First-principles data

When a Ga atom (neighbours O at 1.91, 1.92, 1.94 and 2.02 Å; H at 1.60 Å; nearest metal Ga at 2.93 Å; 1.6 Å from the defect) at an O vacancy holding one H (charge -1; as H on metal; the missing O was bonded to 1 In and 2 Ga; nearest metals Ga at 1.7 Å, Ga at 2.1 Å, Ga at 2.5 Å, In at 3.2 Å and In at 3.4 Å) in amorphous multicomponent oxide with In, Ga and Zn cations in a mole ratio of 1:2:1 is calculated with HSE06 ΔSCF on r²SCAN geometries (remark: not checked against measurements; a learned potential made the glass; metals trap two of the electrons, and in HSE06 such forms are almost never as stable as charge +1; includes a lasting rearrangement of the glass; without the cell's charged background, about 0.2 eV higher per unit of positive charge), the E_B(Ga 2p) − ⟨E_B(Ga 2p, defect-free film)⟩ is -0.42 eV. When the reaction SiI3* → SiI2* + I* on Si-terminated Mo5Si3(110) is calculated with RPBE//rev-vdW-DF2 (remark: not checked against measurements), the Δ_rE for separately adsorbed species is -1.30 eV. We ran r2SCAN on Ga dissolved in hafnium carbide (No. 225) (rich limits set by the pure elements or spontaneous vacancies, ignoring other compounds) (remark: not checked against measurements) and found that its Q_int (equilibrium, Hf-rich, from the most stable site) is 6.19 eV and its Q_int (equilibrium, C-rich, from the most stable site) is 5.11 eV. We ran r²SCAN with HSE06 band edges + a polaron self-interaction correction on Sr_Zr in ordered Hf₀.₅Zr₀.₅O₂ (No. 4) (an ordered alloy, in the growth that favours it most, with chemical potentials relative to the elements of -5.72 eV for Sr and -9.04 eV for Zr) (remark: not checked against measurements) and found that its defect formation energy at the valence band maximum (q = -1) is 5.19 eV.